Calculated properties

Compound, Space group, Case, Method, "Ordering energy by a learned potential, in cells that it relaxed and DFT didn't [meV per atom]"
Gd3In5O12, P-3m1, pair: Gd In, "a learned potential, in random cells that it relaxed and DFT didn't", 91